DFT results

- Sr₂MgSn₂ (space group #12): DFT-r2SCAN formation energy -0.68 eV/atom
- MnCmGe2O7 (space group Cmme): r²SCAN+U formation energy -2.38 eV/atom
- Cs₄MnSe₄ (space group #68): r²SCAN+rVV10 formation energy -1.17 eV/atom
- Li₃Sc₃GeS₈ (space group #166): DFT-r2SCAN formation energy -1.64 eV/atom
- Ba₃La₃MgTe₈ (space group #166): r²SCAN+rVV10 formation energy -1.78 eV/atom
- Cs₇Ni₄F₁₅ (space group #14): r²SCAN+U formation energy -2.71 eV/atom
- Ca₂GdMoO₆ (space group #14): r²SCAN+U formation energy -3.03 eV/atom
- Ag₂US₃ (space group #12): DFT-r2SCAN formation energy -0.94 eV/atom
- Ti₂CoNiIr₂Ga₂ (space group #115): DFT-r2SCAN formation energy -0.71 eV/atom
- Sr₅In₄Bi₅ (space group #104): r²SCAN+rVV10 formation energy -0.75 eV/atom
- RbLi₂Br₂Cl (space group #63): r²SCAN+rVV10 formation energy -1.91 eV/atom
- Sc2Ir2Zn (space group C2/c): DFT-r2SCAN formation energy -0.82 eV/atom